We ran LDA against the same mixture on K3Sc3Zr2O10 (Cmcm) (compare: mixture) and found that its LDA energy relative to the mixture of competing phases is 21 meV atom⁻¹.
We ran LDA against the same mixture on Mg2Ru5Sn3 (C2/m) (compare: mixture) and found that its LDA energy relative to the mixture of competing phases is 27 meV atom⁻¹.